orthorhombic cesium permanganate in Pnma, conduction-band electrons / HSE06+SOC (remark: The electrons are so heavy that they may hop rather than move in bands, which the calculation assumes) / thermopower at 900 K for a doping level of 1e+18 cm⁻³ -853 uV/K / thermopower at 900 K for a doping level of 1e+19 cm⁻³ -655 uV/K / thermopower at 900 K for a doping level of 1e+20 cm⁻³ -456 uV/K / thermopower at 900 K for a doping level of 1e+21 cm⁻³ -257 uV/K